First-principles data

A Ga atom (neighbours O at 1.84, 1.86 and 1.88 Å; H at 1.58 Å; nearest metal Ga at 3.22 Å; 1.58 Å from the defect) at an O vacancy holding one H (charge -1; as H on metal; the missing O was bonded to 2 In and 1 Ga; nearest metals Ga at 1.6 Å, In at 2.3 Å, Ga at 3.3 Å, In at 3.6 Å and In at 3.7 Å) in amorphous InGaZnO4 of low density (4.75 g/cm³) was studied in LAK ΔSCF on r2SCAN geometries (remark: not checked against measurements; a learned potential made the glass; metals trap two of the electrons, and in HSE06 such forms are almost never as stable as charge +1; without the cell's charged background, about 0.2 eV higher per unit of positive charge), where its gallium 2p core-level binding energy minus its mean value in the film without defects equals -0.11 eV.